DFT results

Within DFT (PBEsol), the band of the antisymmetric Si-C stretch of CH3 bonded to Si (mixed with the skeletal bend at Si bonded to two C, Cl and O; rock of CH3 bonded to Si; one mode per cell) at the reacting site after the step O-H* + SiMe3Cl → O-SiMe2Cl* + CH4 on a-SiO2 with 4.1 surface OH sites per nm² (lateral cell size 1.5 nm²) (remark: one small patch, and a learned potential made the glass; the product may have lower forms) is found to have an average interatomic distance in the bonds that stretch of 1.848 Å.
Within transition-state theory on HSE06-D3(BJ)//r²SCAN+rVV10 with a CCSD(T) cluster correction, the reaction Si2H6(g) → SiH3* + SiH3* (dissociative adsorption) at two bonded surface atoms (bare Ge and bare Ge) on otherwise H-covered Ge(110) (1.36 nm² cell) (remark: r2SCAN+rVV10 missed its lab check on barriers) is found to have a log10 of the gas-surface reaction rate in s⁻¹ per free site at a reactant gas pressure of 1 Torr and 300 °C of -3.3, a log10 of the gas-surface reaction rate in s⁻¹ per free site at a reactant gas pressure of 1 Torr and 400 °C of -2.6, a log10 of the gas-surface reaction rate in s⁻¹ per free site at a reactant gas pressure of 1 Torr and 500 °C of -2.0, a log₁₀ of the first-order rate constant for reaction from the adsorbed state, in s⁻¹, at 300 °C of 3.5, a log₁₀ of the first-order rate constant for reaction from the adsorbed state, in s⁻¹, at 400 °C of 4.7 and a log₁₀ of the first-order rate constant for reaction from the adsorbed state, in s⁻¹, at 500 °C of 5.6.
Within one-shot HSE06 on r²SCAN+rVV10 orbitals and geometries, a free-standing rutile (P42/mnm) GeO2(101) slab with 2 cation layers (nothing adsorbed on either face) (remark: not checked against measurements; the film left that phase as it relaxed, and what it became depends on the search) is found to have a surface excess energy per unit area relative to the parent crystal, averaged over both sides of 0.923 J m-2 and a relative energy E_rel (bulk P42/mnm rutile = 0) of 667.1 meV per cation.
Within rev-vdW-DF2, Mo(OH)* on Si-terminated Mo3Si(110) is found to have a shortest Mo_ads–Mo_surf distance of 2.42 Å, a shortest Mo–Si bond length between adsorbate and surface of 2.56 Å, a d_Mo–O of the adsorbed species of 1.90 Å and a d_O–H of the adsorbed species of 0.97 Å.
La7Pd3 (P63mc) (structure optimized with r2SCAN) was studied in LAK, where its (ρ₀λ)_a, constant mean free path equals 38.4 ×10⁻¹⁶ Ω m², its ρ₀λ product along c (constant mean free path approximation) equals 22.3 ×10⁻¹⁶ Ω m² and its ρλ product (constant mean free path, from the direction-averaged conductivity) equals 31.0 ×10⁻¹⁶ Ω m².
Within ωB97M-V//r²SCAN+rVV10, the reaction Hf* + TiF4(g) → [1 Ti in Hf's place]* + HfF4(g) at a top Hf atom (originally bonded to 6 O) on clean (-111) facet of m-HfO2 (lateral cell area of 1.31 nm²) (remark: not checked against measurements) is found to have an energy change of the conversion reaction of 0.96 eV.
Within ωB97M-V without VV10//ωB97X-D3(BJ), gaseous GaCl2(OSiMe3) (name: dichloro(trimethylsiloxo)gallium) is found to have a μ_tot of 1.65 D.
Within harmonic transition-state theory on RPBE//rev-vdW-DF2, the reaction Si(CH3)2(OC(CH3)(CHC(CH3)(O)))* → acac* + Si(CH3)2* on Ru(0001) (acac: acetylacetonate) is found to have a decadic logarithm of the forward rate coefficient in s⁻¹ at 200 °C of 8.6, a decadic logarithm of the forward rate coefficient in s⁻¹ at 300 °C of 9.4, a decadic logarithm of the forward rate coefficient in s⁻¹ at 400 °C of 10.0 and a log10 of the reverse rate constant in s⁻¹ at 300 °C, per site at unit coverages of 7.5.